Computed values

Ta3AlC2 (P63/mmc), -1% uniaxial strain along [0001] by DFT-r2SCAN => unit-cell parameter a 3.098 Å, unit-cell edge length c 19.01 Å, mass density 12.48 g cm⁻³, average nearest-neighbour interatomic distance 2.298 Å, shortest Al–neighbor distance in the first coordination shell 2.828 Å, longest Al–neighbour distance in the first coordination sphere 3.098 Å [experiment: unstrained Ta3AlC2 (P63/mmc): a = 3.09, c = 19.16 Å, density = 12.2 g/cm³ (theoretical density from lattice parameters)]